Simulation summary

TASK predicts that monoclinic GaMgTlI₂Br₄ (C2) (remark: doubtful) has a hole mass (harmonic mean over directions) of 1.061 m_e.
hybrid DFT (HSE06) predicts that tetragonal ZnAg₂SiTe₄ (I4̄) has a hole mass (harmonic mean over directions) of 0.275 m_e.
r2SCAN+D3(BJ)-ATM predicts that cubic TlK₃F₄ (Pm3̄m) has a hole mass (harmonic mean over directions) of 0.567 m_e and a highest zone-centre vibration of the computed cell of 188.8 cm⁻¹.
DFT (r2SCAN) gives monoclinic ZnN₆ (C2) a hole mass (harmonic mean over directions) of 1.754 m_e.
vdW-DF-cx gives triclinic Sc₂Hg₂Au₂TeS₅ (P1) a hole mass (harmonic mean over directions) of 1.418 m_e.
DFT (r2SCAN) gives monoclinic W₃MoO₁₂ (Cm) (remark: doubtful) a hole mass (harmonic mean over directions) of 1.722 m_e.
DFT (r2SCAN) predicts that rhombohedral LaNaO₂ (R3m) has a hole mass (harmonic mean over directions) of 1.404 m_e.
DFT-LDA predicts that GaAlB2N4 (Pm) has a hole mass (harmonic mean over directions) of 0.786 m_e.
DFT (r2SCAN) gives BaTaNO2 (P4mm) (remark: doubtful) a hole mass (harmonic mean over directions) of 1.259 m_e.
optPBE-vdW gives rhombohedral Ge₃Si₁₁ (R3m) a hole mass (harmonic mean over directions) of 0.199 m_e.
PBEsol+D3(BJ) gives trigonal InMgRbBr₆ (P312) (remark: doubtful) a hole mass (harmonic mean over directions) of 1.520 m_e.
AM05 gives YScAu2O6 (P2/m) (remark: doubtful: the gap is so narrow that the bands may be inverted) a hole mass (harmonic mean over directions) of 0.958 m_e.
DFT (PBEsol) predicts that orthorhombic HgMgTe₂ (Pmn2₁) has a hole mass (harmonic mean over directions) of 0.142 m_e, a shear modulus (Hill average) of 12.17 GPa, a Young's modulus (Hill average) of 33.01 GPa, a Poisson's ratio (Hill average) of 0.357 and a longitudinal speed of sound in a polycrystal of 3.049 km/s.
DFT (r2SCAN) gives trigonal K₂RbI₃ (P3̄m1) a hole mass (harmonic mean over directions) of 1.148 m_e.
BEEF-vdW gives K2BeO2 (I4/mmm) (remark: doubtful) a hole mass (harmonic mean over directions) of 3.109 m_e.
M11-L gives tetragonal BiKF₄ (P4/mmm) a hole mass (harmonic mean over directions) of 2.345 m_e.
DFT (r2SCAN) predicts that trigonal GaNbF₆ (P312) (remark: doubtful: it relaxed to a cell whose proportions differ from the given one's by over 8%) has a hole mass (harmonic mean over directions) of 1.466 m_e, a shear modulus (Hill average) of 3.31 GPa, a Young's modulus (Hill average) of 9.06 GPa, an elastic constant C11 of 12.07 GPa and an elastic constant C12 of 7.80 GPa.
DFT (r2SCAN) gives trigonal CaNa₂O₂ (P3̄m1) (remark: doubtful) a hole mass (harmonic mean over directions) of 2.067 m_e.
TM predicts that rhombohedral InSc₃O₆ (R3̄) (remark: doubtful) has a hole mass (harmonic mean over directions) of 2.552 m_e.
DFT (PBEsol) gives rhombohedral PbSnAlLiO₆ (R3) (remark: doubtful) a hole mass (harmonic mean over directions) of 2.061 m_e.
DFT (PBEsol) gives orthorhombic Cd₃Be₂SSe₄ (Imm2) a hole mass (harmonic mean over directions) of 0.706 m_e, a shear modulus (Hill average) of 24.96 GPa, a Young's modulus (Hill average) of 65.81 GPa, a Poisson's ratio (Hill average) of 0.318 and a longitudinal speed of sound in a polycrystal of 4.236 km/s.
HLE17 predicts that tetragonal Al₄N₃P (I4̄2m) has a hole mass (harmonic mean over directions) of 0.909 m_e.
TASK gives orthorhombic Cd₃BeSe₂Te₂ (Cmm2) (remark: doubtful) a hole mass (harmonic mean over directions) of 0.437 m_e.
DFT-LDA predicts that triclinic Sn₂K₂Se₅S (P1) has a hole mass (harmonic mean over directions) of 1.102 m_e and an energy of mixing from KSnS3 and KSnSe3 in the P-1 structure of 8.611 meV/atom.
DFT (r2SCAN) gives CsNaMgO2 (C2/c) (remark: doubtful) a hole mass (harmonic mean over directions) of 3.258 m_e.
optB88-vdW predicts that monoclinic Al₂AgO₃Cl (Cm) (remark: doubtful) has a hole mass (harmonic mean over directions) of 1.087 m_e.
r2SCAN+D3(BJ)-ATM predicts that orthorhombic Cs₂SeF₂Br₂Cl₂ (Fmmm) has a hole mass (harmonic mean over directions) of 2.399 m_e and a highest zone-centre vibration of the computed cell of 447.6 cm⁻¹.
DFT (r2SCAN) gives rhombohedral ZnCd₂CaTe₄ (R3m) a hole mass (harmonic mean over directions) of 0.435 m_e.
DFT (r2SCAN) predicts that hexagonal ZnPbSSe (P6₃mc) (remark: doubtful) has a hole mass (harmonic mean over directions) of 0.628 m_e.
DFT (r2SCAN) predicts that tetragonal ScGaCu₂S₄ (I4̄2m) has a hole mass (harmonic mean over directions) of 1.300 m_e.
DFT-LDA gives monoclinic In₂Au₂Se₃S (Pm) a hole mass (harmonic mean over directions) of 0.580 m_e.
DFT (r2SCAN) predicts that rhombohedral SnZnCl₆ (R3̄) (remark: doubtful) has a hole mass (harmonic mean over directions) of 1.121 m_e.